{"formula": "tetragonal intermetallic TiNi12", "sg": "I4/mmm", "case": "Al_Ni (12-fold site), 1 in every 24 substituted", "xc": "r²SCAN", "density of states within about 0.4 eV of the Fermi level [states/eV per atom]": 1.211, "spin polarisation near the Fermi level [%]": -55.99, "net spin moment of the cell [μB]": 9.909, "largest spin moment on one atom [μB]": 0.631}
{"formula": "tetragonal barium iridium arsenide BaIr2As2 (1 0 0)", "sg": "I4/mmm", "case": "slab thickness = 6.1 Å", "xc": "optB88-vdW", "density of states within about 0.2 eV of the Fermi level [states/eV per atom]": 0.513}
{"formula": "tetragonal intermetallic Mo2RuCu", "sg": "P4mm", "case": "Mn_Mo (next to 2 Cu, 8 Mo and 4 Ru), 1 in every 16 substituted", "xc": "MACE-MPA-0 (machine-learned potential)", "substitution energy [eV]": 0.09}
{"formula": "NiSi2", "sg": "Fm-3m", "case": "(311) surface, 19.5 Å film", "xc": "PBEsol", "work function [eV]": 4.93, "lab value": "NiSi2 (Fm-3m): work function 5.03 eV"}
{"formula": "monoclinic ScSbSe3", "sg": "P21/m", "case": "nanosheet, 2 monolayers", "xc": "vdW-DF-cx", "electron affinity [eV]": 4.72}
{"formula": "monoclinic intermetallic MnCoNi6", "sg": "C2/m", "case": "V_Ni⁰ (next to 1 Co, 3 Mn and 8 Ni), supercell of 32 atoms", "xc": "HSE06", "density of states within about 0.4 eV of the Fermi level [states/eV per atom]": 0.276, "spin polarisation near the Fermi level [%]": -21.96, "largest spin moment on one atom [μB]": 3.981}
{"formula": "Hf3TiS4Se4", "case": "Nb substituting for Hf (site 2 of 3) in a sheet, 1 in 9", "xc": "HSE06", "ionization potential [eV]": 5.83}
{"formula": "V2Ir3Al", "sg": "P4/mmm", "case": "In substituting for Al, 1 in 4", "xc": "r²SCAN+SOC", "substitution energy [eV]": 2.45}
{"formula": "monoclinic Ba4C4BrCl", "sg": "C2", "xc": "MACE-MPA-0 (machine-learned potential)", "volume [Å³ per atom]": 27.2}
{"formula": "monoclinic intermetallic Y3Ag3Al8", "sg": "C2/m", "case": "Ge_Al (5-fold site), 1 in every 16 substituted", "xc": "PBEsol", "density of states within about 0.4 eV of the Fermi level [states/eV per atom]": 0.380}
{"formula": "cubic intermetallic CeNiBi", "sg": "F-43m", "xc": "r²SCAN", "net moment [μB per atom]": 0.30}
{"formula": "monoclinic Al5P4Sb", "sg": "C2/m", "xc": "HSE06", "theoretical band gap [eV]": 0.00}
{"formula": "c-BN", "case": "Cd_B, 1 in every 27 substituted", "xc": "PBEsol", "substitution energy [eV]": 12.27}
{"formula": "tetragonal Al2TeSe4 (1 0 0)", "sg": "I4/m", "case": "slab thickness = 11.2 Å", "xc": "HSEsol", "ionization potential [eV]": 6.43}
{"formula": "SrMoF6", "sg": "I4/m", "xc": "HSE06", "largest spin moment on one atom [μB]": 1.735}
{"formula": "triclinic zirconium titanium telluride ZrTiTe6", "sg": "P-1", "xc": "HSE06+D3(BJ)", "theoretical band gap [eV]": 0.00}